DFT results

- C2H4 adsorbed on 4H-SiC(0001) with monolayer OH termination of the top Si atoms, coverage 1.02 per nm², intact: r²SCAN+rVV10 (remark: an idealized termination) net Bader charge on the adsorbate 0.01 e, vacuum level shift on adsorption -0.03 eV
- HNMe2 adsorbed on Mo(110), with half a layer of O in threefold hollows (2×1), coverage 0.89 per nm², intact: r²SCAN+rVV10 net Bader charge on the adsorbate 0.12 e, work function change on adsorption -0.96 eV
- SiMe3(NMe2) adsorbed on Si(111), with one Cl on each top Si atom, coverage 0.87 per nm², intact: r²SCAN+rVV10 net Bader charge on the adsorbate 0.04 e, vacuum level shift on adsorption -0.18 eV
- CHC adsorbed on Co/Si-terminated CoSi(100) precovered with 15.4 Si per nm², 1.17 nm² cell: rev-vdW-DF2 (remark: the surface itself rearranges) net Bader charge on the adsorbate -2.78 e, work function change on adsorption 0.05 eV, highest harmonic wavenumber of the adsorbate 2959 cm-1
- adsorbed CH3N(C)CH2CH2N(C)CH3 on Al/Co-terminated CoAl(110): rev-vdW-DF2 net Bader charge on the adsorbate -1.13 e, work function change on adsorption (one adsorbate per 0.91 nm²) -1.66 eV, highest harmonic wavenumber of the adsorbate 3035 cm-1
- MoOCl4 adsorbed on hydroxylated monoclinic HfO2(-111), with 2.3 terminal OH and 2.3 bridging OH per nm², coverage 0.76 per nm², intact: r²SCAN+rVV10 (remark: partly dissociated, with a bond stretched by over 18%; a bond of the surface opens) net Bader charge on the adsorbate -0.44 e, vacuum level shift on adsorption 0.59 eV
- SiCl3 on Cu(111): rev-vdW-DF2 net Bader charge on the adsorbate -0.20 e, work function change on adsorption (one adsorbate per 0.9 nm²) 0.39 eV, highest harmonic wavenumber of the adsorbate 487 cm-1
- ZrCp(NMe2)3 adsorbed on Ru(0001), with a quarter layer of O in hcp hollows (2×2), coverage 0.99 per nm², intact: r²SCAN+rVV10 net Bader charge on the adsorbate 0.36 e, work function change on adsorption -1.51 eV
- H2S/GaP(110), clean surface, coverage 0.80 per nm², intact: r²SCAN+rVV10 net Bader charge on the adsorbate 0.05 e, vacuum level shift on adsorption -0.22 eV
- MeOH adsorbed on hydroxylated bixbyite In2O3(111), with 3.4 bridging OH per nm², coverage 0.56 per nm², intact: r²SCAN+rVV10 net Bader charge on the adsorbate 0.01 e, vacuum level shift on adsorption -0.15 eV
- BHOC(CF3)(CHC(CF3)(O)) on the (111) surface of iridium: rev-vdW-DF2 (remark: some starts fell apart, so it may be short-lived) net Bader charge on the adsorbate -0.46 e, work function change on adsorption (one adsorbate per 1.61 nm²) 0.21 eV, highest harmonic wavenumber of the adsorbate 3020 cm-1
- NiI on Ni-terminated δ-Ni2Si(100), axes b < a < c: rev-vdW-DF2 net Bader charge on the adsorbate -0.28 e, work function change on adsorption (one adsorbate per 1.05 nm²) -0.10 eV, highest harmonic wavenumber of the adsorbate 211 cm-1
- adsorbed Ni(CH2CHCH2) on Ni–Si-terminated NiSi(010) (lattice constants ordered b < a < c): rev-vdW-DF2 net Bader charge on the adsorbate -0.78 e, work function change on adsorption (one adsorbate per 1.16 nm²) -0.49 eV, highest harmonic wavenumber of the adsorbate 3115 cm-1
- SiMe3Cl adsorbed on bare amorphous InGaZnO4, coverage 0.86 per nm², intact: r²SCAN+rVV10 (remark: one small patch, and a learned potential made the glass; at best metastable, as a reacted form is lower in r2SCAN+rVV10) net Bader charge on the adsorbate 0.10 e, vacuum level shift on adsorption -1.11 eV
- Ta((CH3)3CN)(N(CH3)2) adsorbed on Al-terminated Al3Ta(110): rev-vdW-DF2 net Bader charge on the adsorbate -1.15 e, work function change on adsorption (one adsorbate per 1.4 nm²) -0.66 eV, highest harmonic wavenumber of the adsorbate 3008 cm-1
- CH3F adsorbed on bare RuAl(110), coverage 1.00 per nm², intact: r²SCAN+rVV10 net Bader charge on the adsorbate -0.03 e, work function change on adsorption -0.62 eV